First-principles data

trigonal Hf4V2CN (P-3m1)
functional: HSE06
atomic volume: 16.1 Å³/atom

tetragonal LiCuAl2S4 (I-4), on the lattice of LiCuAl2Se4
functional: optB88-vdW
calculated band gap: 1.34 eV

trigonal KTlO2 (P-3m1)
functional: r2SCAN
softest optical mode frequency at q = 0 (negative if unstable): 72.98 cm-1
mean κ_lat (T = 300 K): 6.341 W/m-K
lattice thermal conductivity perpendicular to the c axis at 300 K: 6.605 W/m-K
κ_L along the c axis at 300 K: 5.815 W/m-K
Tr(κ_L)/3 at 300 K with zero isotopic mass variance: 6.360 W/m-K

monoclinic Cd2HgSeTe2 (Cm)
functional: HSE06
softest optical mode frequency at q = 0 (negative if unstable): 30.08 cm-1

orthorhombic NbW2Si6 (C222)
functional: r2SCAN
heat of formation: -0.34 eV atom⁻¹

tetragonal RbLiMgSe2 (I-4m2)
functional: r2SCAN
heat of formation: -1.51 eV atom⁻¹

Sc2O2S (P-3m1)
functional: r2SCAN
calculated band gap: 2.42 eV

SnGe3Si6 (I-4m2)
functional: HISS
calculated band gap: 1.06 eV

Ti3Ta3C4N2 (P4mm)
functional: r2SCAN
cell length a: 3.095 Å
cell length c: 13.12 Å
density: 10.07 g/cc
mean distance to the closest neighbouring atom: 2.166 Å

MgZnSn2O6 (Imm2)
functional: PBEsol
G_VRH: 25.68 GPa
Hill-averaged Young's modulus: 69.76 GPa
maximum zone-centre vibrational frequency of the computational cell: 729.2 cm-1
excess enthalpy over a mechanical mixture of Amm2 ZnSnO3 and Amm2 MgSnO3: 1.061 meV/atom
Poisson's ratio ν_H in the Hill approximation: 0.358
longitudinal wave speed c_L in a polycrystal: 5.257 km s⁻¹

monoclinic AuInTe4 (C2/m), +3% biaxial strain in the (001) plane
functional: LDA
N(E) within ~0.2 eV of E_F: 0.579 states/eV per atom

rhombohedral ordered Mg0.75Cd0.25S0.25Te0.75 (R3m)
functional: PET-OMat-S (machine-learned potential)
B_0: 37 GPa

rocksalt indium arsenide (Fm-3m), -3% uniaxial strain along [110]
functional: r2SCAN+D3(BJ)
N(E) within ~0.2 eV of E_F: 0.509 states/eV per atom
avg. Fermi velocity v_F: 7.998 10⁵ m/s
tension-positive uniaxial stress: -2.816 GPa

Tl2SiCl6 (Fm-3m)
functional: HSE06
heat of formation: -1.14 eV atom⁻¹

trigonal RbGaAsH (P3m1)
functional: PET-OMat-S (machine-learned potential)
atomic volume: 23.8 Å³/atom

monoclinic Cs2KTlF4 (Cm)
functional: rev-vdW-DF2
remark: doubtful: it includes the strain energy of another functional's geometry
heat of formation: -2.55 eV atom⁻¹